Simulation summary

ScGe2TaO8 in I-4m2, neutral germanium vacancy (V_Ge) (site 1 of 2), 24-atom cell / HSE (remark: doubtful: differences from other cells or methods may come from unequal k-meshes, smearings or other settings) / highest spin moment of any atom 0.819 μ_B
Sc3PdAg2 in P4/mmm, neutral Pd vacancy, 24-atom cell / GGA-PBEsol / DOS within ~0.4 eV of EF 0.973 states/eV per atom
Sr2MnO3F(100) slab in P4/nmm, 5.7 Å film / r²SCAN (remark: not the ground state) / avg. NN distance rNN 2.119 Å / geometric slab thickness excluding atomic radii 4.058 Å / closest atom–atom distance 1.836 Å
RbNaCdO2, (001) thin film, about 7 Å thick (on the ordered crystal's own axes) / HLE17 / electron affinity 2.39 eV
NiB in C2/c / HSE / DOS within ~0.4 eV of EF 0.347 states/eV per atom
NpSbTe in P4/nmm, neutral neptunium vacancy (V_Np), 24-atom cell / GGA-PBEsol (remark: doubtful) / cell spin magnetic moment 25.05 μ_B
RhPt3Al4 in R3 / optB88-vdW / DOS within ~0.4 eV of EF 0.405 states/eV per atom
1T-cobalt diselenide, 2D sheet, 3 layers / rVV10 / energy of cleavage 0.79 J/m2